DFT results

aluminum-doped zinc blende Ga$_{0.75}$Sc$_{0.25}$N, 25 at.% on the cation sublattice, stress-free, one quasi-random Ga24Sc12Al12N48 cell by HSE06 on r²SCAN+rVV10 geometries (remark: this method missed its lab check) → calculated band gap (counting any defect levels) 4.0 eV
one added water molecule (whole or as two hydroxyls) in amorphous In-Zn oxide (In:Zn = 5:1), at a site beside a void where it rests at charge 0 as two hydroxyls, with O bonded to Zn at 2.01 Å, Zn at 2.06 Å, In at 2.16 Å, and O bonded to In at 2.25 Å, In at 2.27 Å, In at 2.28 Å by r²SCAN (remark: a learned potential made the glass; not checked against measurements, and a related check on crystals missed; one site in one model; includes a lasting rearrangement of the glass) → energy of the hydroxyl pair with respect to the undissociated molecule -0.53 eV
amorphous In2O3, O atom (neighbours In at 2.04 Å (which has 5 O), In at 2.14 Å (5 O), In at 2.18 Å (5 O), In at 2.19 Å (6 O); 3.24 Å from the defect) at an O vacancy holding one H (charge +1; as H on metal; the missing O was bonded to 3 In; nearest metals In at 2.0 Å, In at 2.2 Å, In at 2.5 Å, In at 3.2 Å and In at 3.7 Å) by r²SCAN (remark: such values missed their lab check; a learned potential made the glass; the sign means little, as η is near 1) → C_Q(¹⁷O) 1.64 MHz, asymmetry parameter η of the electric field gradient tensor 0.98
corundum-type Ga$_{2}$O$_{3}$, Mn incorporated on the Ga sublattice, with the pure elements as reservoirs by HSE (remark: not converged with the cell's size; a hybrid suits this metal reservoir poorly; not checked against measurements) → formation energy (charge +2, Fermi level at VBM) -2.56 eV
monolayer WS2 on a polar monolayer of α-In2Se3-type Al2Se3, 2×2 on √3×√3 cells, rotated by 30°, the polar layer strained to fit, as the polar layer's dipole switches from away from WS2 to toward it by r²SCAN+rVV10 (remark: not checked against measurements) → ΔE/A 0.36 meV/Å^2, change in the vacuum electrostatic potential offset V$_{top}$ − V$_{bottom}$ 3.975 V, ΔVBO (WS$_{2}$ VBM − polar-layer VBM) -1.878 eV, change in the WS$_{2}$ conduction band edge measured from the polar layer's conduction band edge -1.971 eV, change in the average electrostatic potential at the WS$_{2}$ atoms relative to that at the polar-layer atoms 1.972 V
a-InGaZnO (In:Ga:Zn = 3:1:2), Ga atom (neighbours O at 1.82, 1.82, 1.85 and 1.88 Å; nearest metal In at 2.81 Å), defect-free, quenched sample 2 by r²SCAN ΔSCF (remark: not checked against measurements; a learned potential made the glass) → ΔE$_{B}$(Ga 2p) with respect to the pristine-film Ga average 0.11 eV
α-cristobalite SiO2(101) with 4.9 single silanols per nm², reaction O-H* + SiMe3(OMe) + MeNH2 → O-SiMe3* + MeOH + MeNH2 (first ligand exchange), 1.63 nm² cell by RPBE//r²SCAN+rVV10 (remark: r2SCAN+rVV10 missed its lab check on barriers; the saddle may be that of another motion) → E$_{a}$ from the adsorbed state 1.56 eV, transition-state energy relative to the separated reactants 1.23 eV, E$_{a}$,rev (from adsorbed products) 1.40 eV, E$_{a}$,overall incl. desorption (largest energy increase from any state to a later one) 1.56 eV
gas-phase reaction GeCp2 + H2O → GeCp(OH) + CpH by transition-state theory on r²SCAN-D4//PBE0-D3(BJ) (remark: not checked against measurements; the barrier from the reactants' complex may be much higher) → decadic logarithm of the rate per molecule (s⁻¹) at T = 200 °C with 100 Pa of the co-reactant -1.6, decadic logarithm of the rate per molecule (s⁻¹) at T = 300 °C with 100 Pa of the co-reactant -1.0, decadic logarithm of the rate per molecule (s⁻¹) at T = 400 °C with 100 Pa of the co-reactant -0.5
Si-I, interstitial H next to C on a lattice site, net spin 0 μB at charge +1 and 1 μB at charge 0 by HSE → ΔQ (+1/0) 1.00 amu^½ Å, largest atomic displacement between the +1 and 0 charge states 0.11 Å
hafnon (HfSiO$_{4}$), Y incorporated on the Hf sublattice, charge -1, atom: Si with 4 O at 1.61 to 1.63 Å, 3.0 Å from the defect by PBEsol ΔSCF on r²SCAN geometries (remark: such values missed their lab check; the frozen core may make Si's shifts 10 to 20% too large) → Si 2p core-level binding energy shift from the defect-free crystal -0.45 eV
one N atom replacing one O atom in amorphous In-Ga-Zn oxide (In:Ga:Zn atomic ratio 1:3:2), at an O site originally bonded to Ga at 1.86 Å, Ga at 1.87 Å, Ga at 2.19 Å, In at 2.30 Å, Fermi level at the conduction band minimum, against ½N2 and ½O2 by HSE (remark: a learned potential made the glass; not checked against measurements, and a related check on crystals missed; a single hole may be bound too weakly; one site in one model) → ΔE$_{f}$ (charge 0) 4.95 eV
α-Al2O3 (space group R-3c), N on O's site next to a vacancy of Al, charge -1, spin 1/2, about C1 symmetry, nucleus: Al with 5 O at 1.76 to 2.10 Å and 1 N at 2.01 Å, 2.01 Å from the atom with the most spin by PBEsol on HSE06 geometries → quadrupole coupling constant C$_{Q}$(²⁷Al) 5.80 MHz, spin-up minus spin-down electron count in the atom's Voronoi cell -0.003 electrons
bare β-Si3N4(0001), surface Si atom (bonded to 3 N, and to N of the adsorbate; 0.1 Å below the adsorbate-free surface's top heavy atom) beside the adsorbed product of the step Hf(NEtMe)4 → Hf(NEtMe)3* + NEtMe*, coverage 0.67 per nm² by r²SCAN+rVV10 (remark: the surface is metastable, as it has a lower form; the product may have lower forms) → shortest Si–N bond 1.64 Å, largest bond length d(Si–N) 1.83 Å, r(Si_surf–N_ads) 1.73 Å
amorphous In-Zn mixed oxide with a molar In-to-Zn ratio of 1:1, Zn atom (bonded to 4 O; 3.79 Å from the defect) at interstitial H (charge -1; as H on metal; nearest metals Zn at 1.7 Å, In at 1.9 Å, Zn at 2.5 Å, Zn at 3.2 Å and In at 3.3 Å) by r²SCAN (remark: such values missed their lab check; a learned potential made the glass; usually not the lowest form at this charge) → QCC C_Q for Zn-67 -21.6 MHz, asymmetry parameter η of the electric field gradient tensor 0.36
electron-impact fragmentation of Fe(C$_{4}$H$_{6}$)(CO) gas into the anion Fe(C$_{4}$H$_{6}$)⁻ and the cation CO⁺, ligand: butadiene by r²SCAN-D4//ωB97X-D3(BJ) (remark: not checked against measurements; a ground state's spin is unsure) → thermodynamic threshold (T = 0 K) 15.49 eV
gaseous TaCl4(OH), name: tetrachloro(hydroxo)tantalum by ωB97M-V without VV10//ωB97X-D3(BJ) → dipole moment μ 1.58 D